DFT results

wurtzite AlAs; HSE06; calculated bandgap: 2.40 eV [experimental value: AlAs (cubic, F-43m): band gap 2.16 eV (indirect)]
Cu2MoO5 (P21/c); r2SCAN+U; elastic shear modulus: 33 GPa; Young's modulus of elasticity: 81 GPa